GGA-PBEsol gives a neutral zirconium antisite on the vanadium site (Zr$_{V}$) in VZr (Pm$\bar{3}$m) (Zr-rich case, periodic cell with 32 atoms) a formation energy of 0.59 eV.